{"compound": "AgAl3In2Se8", "space_group": "P-4", "method": "rVV10", "remark": "doubtful: it includes the strain energy of another functional's geometry", "ΔHf [eV atom⁻¹]": -0.63}
{"compound": "tetragonal In5Se8", "space_group": "I-4m2", "system": "neutral Vac_Se center (3-fold site), 26-atom host supercell, Se-rich regime", "method": "HSE", "remark": "doubtful: it includes the strain energy of another functional's geometry", "formation enthalpy [eV]": -1.16}
{"compound": "Ga5P3As2", "space_group": "C2", "system": "(100) surface, 8.7 Å film", "method": "GGA-PBEsol", "surface energy γ [J/m2]": 1.12}
{"compound": "tetragonal RhPdZnGa", "space_group": "P4mm", "system": "(110) facet, film 10.7 angstroms in thickness", "method": "HSE", "E_vac − EF [eV]": 4.81}
{"compound": "tetragonal LaNiSiN", "space_group": "P4/nmm", "system": "(100) facet, film 7.6 angstroms in thickness", "method": "LDA", "N(E) within ~0.2 eV of EF [states/eV per atom]": 0.599}
{"compound": "NiAuSn4", "space_group": "P21/c", "system": "(001) surface, 13.2 Å film", "method": "HSE", "E_vac − EF [eV]": 4.44}
{"compound": "trigonal TeAsCl", "space_group": "P3m1", "system": "sheet, 1 layer thick", "method": "HISS", "remark": "doubtful", "conduction band minimum below the vacuum level [eV]": 3.29}
{"compound": "tetragonal Sr2Zn3Ga4Ge", "space_group": "P-4m2", "system": "neutral Ge_Ga center (site 3 of 3), vs. pure elements, 30 atoms/cell", "method": "HSE", "remark": "doubtful: it includes the strain energy of another functional's geometry", "formation enthalpy [eV]": 0.15}
{"compound": "CaLaCuSe2Te", "space_group": "Cmcm", "system": "Pb substituting for Cu, 1 in 6", "method": "r²SCAN", "substitution energy [eV]": 2.43}
{"compound": "hexagonal YZrB4", "space_group": "P6/mmm", "system": "(11-20) facet, film 9.6 angstroms in thickness", "method": "SG4", "remark": "doubtful: it includes the strain energy of another functional's geometry", "surface energy γ [J/m2]": 3.17}
{"compound": "tetragonal ZrTiZnGa", "space_group": "I-4m2", "system": "(100) facet, film 6.2 angstroms in thickness", "method": "r²SCAN", "surface energy γ [J/m2]": 1.70}
{"compound": "triclinic Ag8Cu", "space_group": "P-1", "method": "HSE", "calculated bandgap energy [eV]": 0.00}